Calculated properties

With DFT-r2SCAN, we obtain for a Ga atom (bonded to 4 O and 1 H; to 4 O without the defect; 2.17 Å from the defect) at an O vacancy with one H 3.4 Å away (charge +1; as H on metal; the missing O was bonded to 2 Ga and 1 Zn; the metals nearest to the vacant site are Ga at 1.7 Å, Ga at 2.0 Å, Zn at 2.1 Å, Ga at 3.3 Å and Zn at 3.4 Å) in amorphous Ga-Zn-O with Ga:Zn = 2:1 (remark: such values missed their lab check; a learned potential made the glass) a ⁷¹Ga NMR quadrupolar coupling parameter C_Q of 22.4 MHz and an electric-field-gradient (EFG) asymmetry η of 0.65.

Calculations on a Ga atom (neighbours O at 1.82, 1.84 and 1.90 Å; H at 1.60 Å; nearest metal Ga at 3.06 Å; 1.6 Å from the defect) at an O vacancy holding one H (charge -1; as H on metal; the missing O was bonded to 2 In and 1 Ga; nearest metals In at 2.0 Å, In at 2.1 Å, Ga at 2.1 Å, Zn at 2.7 Å and Zn at 3.2 Å) in amorphous InGaZnO_x (In/Ga/Zn molar ratio 2/1/1) with DFT-r2SCAN (remark: such values missed their lab check; a learned potential made the glass; it may ionize in a larger cell; metals trap two of the electrons, and in HSE06 such forms are almost never as stable as charge +1) yield a ⁷¹Ga NMR quadrupolar coupling parameter C_Q of -16.0 MHz and an electric-field-gradient (EFG) asymmetry η of 0.82.